First-principles data

r2SCAN+rVV10 predicts that a gain peak (mostly the N-H stretch of NH bonded to two Si) in the infrared difference spectrum (after less before, reacting groups only, field normal to the surface, 20 cm-1 line width) of the step N-H* + B2H6 → N-B2H5* + H2 on β-Si3N4(0001) covered with NH2 (6.0 nm⁻²) and NH (6.0 nm⁻²) (cell area 1.5 nm²) (remark: not checked against measurements; the product may have lower forms) has an increase in infrared intensity per cell (equivalent single line of the same height) of 14 km/mol.

r2SCAN+rVV10 gives a gain peak (mostly the antisymmetric C-H stretch of CH3 bonded to Si) in the infrared difference spectrum (after less before, reacting groups only, field normal to the surface, 20 cm-1 line width) of the step SiMe3(NMe2) → SiMe3* + NMe2* on bare α-quartz SiO2(0001), closed by siloxane bridges (1.4 nm² cell) (remark: not checked against measurements; the product may have lower forms) an increase in infrared intensity per cell (equivalent single line of the same height) of 16 km/mol.